According to BEEF-vdW, LaGaF6 [No. 225] has a formation energy per atom of -3.5 eV/atom. Experimentally, Cu2S (phase not stated) has a density of 5.6 g/cm³ (293 to 298 K). According to PBEsol, Cu2S (copper(I) sulfide) [No. 63] has a theoretical density of 5.661 g/cc, a mean nearest-neighbour distance of 2.190 Å, an a-axis length of 3.878 Å, a unit cell dimension b of 6.892 Å and a mean radius of the first coordination shell around the copper site of 2.225 Å. At the MS1 level, Ca3BeN2O [No. 123] shows a hole eff. mass (directional harmonic avg.) of 0.782 m_0. According to PBEsol, ordered Mg0.25Hg0.25Zn0.5Te [No. 121] (remark: without LO-TO splitting) has a maximum zone-center phonon frequency (no LO-TO splitting) of 268 cm-1.